According to r2SCAN+rVV10, Hf3Bi2Te2 (C2/m, #12) has a states at the Fermi level per eV per atom of its element (Hf 5d) of 1.07, a states at the Fermi level per eV per atom of its element (Bi 6s) of 0.019, a states at the Fermi level per eV per atom of its element (Bi 6p) of 0.26, a states at the Fermi level per eV per atom of its element (Te 5s) of 0.007 and a states at the Fermi level per eV per atom of its element (Te 5p) of 0.17. At the r2SCAN level, Sc2CoRhGa4 (Amm2, #38) shows a plasma frequency of 3.19 eV, a rms Fermi velocity of 3.40 ×10⁵ m/s, a resistivity times mean free path of 17.6 ×10⁻¹⁶ Ω m², a lowest plasma frequency of 2.82 eV, a highest plasma frequency of 3.66 eV and a resistivity times mean free path along best axis of 13.4 ×10⁻¹⁶ Ω m². According to r2SCAN shifted to the HSE06 gap, Ba3Er2O5Cl2 (I4/mmm, #139) has a refractive index at 589 nm (across c) of 1.90 and a refractive index at 589 nm (along c) of 1.91. At the r2SCAN level, FeZnGe (Pmmm, #47) shows an electrons per atom (filled shells, Fe 3d) of 7.0, a band centre from the Fermi level (filled shells, Fe 3d) of -2.30 eV, an electrons per atom (filled shells, Zn 3d) of 10, a band centre from the Fermi level (filled shells, Zn 3d) of -7.06 eV, an electrons per atom (filled shells, Ge 4s) of 1.5 and a band centre from the Fermi level (filled shells, Ge 4s) of -9.11 eV.